Simulation summary

crystal, space group, case, functional, result
BaSi6ON8, Imm2, -, HSE06 hybrid DFT, calculated energy band gap 5.62 eV
KPO3, Pnma, -, HSE06 hybrid DFT, calculated energy band gap 6.80 eV
Cu7Mn11O24, P1, -, r²SCAN+U, density 5.42 g/cm³; decomposition energy (negative if stable) 24 meV per atom; density of states at the Fermi level 0.06 per eV per atom
PtIrO4, Cmmm, -, r2SCAN meta-GGA, atomic volume 10.8 Å^3/atom
Ti2PdCu2(110), Immm, -, r2SCAN meta-GGA, E_vac − EF 4.20 eV
orthorhombic ZnSnN2(110), Pna2_1, -, r²SCAN+rVV10, E_surf 1.78 J/m2
ZrTe5, Cmcm, -, rev-vdW-DF2, net magnetic moment μ 0.00 μB per atom
Co5Ga4Ge, P4/mmm, -, r2SCAN meta-GGA, enthalpy of formation -0.13 eV atom⁻¹
YbPtIn(11-21), P-62m, -, r2SCAN meta-GGA, E_surf 1.01 J/m2
Nd2Ti3O8I2, Pbcn, -, DFT (PBEsol), atomic volume 16.3 Å^3/atom
Ni5GaAs, P4/mmm, "(112) surface, no spin", r2SCAN meta-GGA, E_surf 1.70 J/m2
FeTiO3, Cc, -, r²SCANh, r²SCANh bandgap Eg 1.57 eV; minimum direct gap minus fundamental gap from r2SCANh 0.11 eV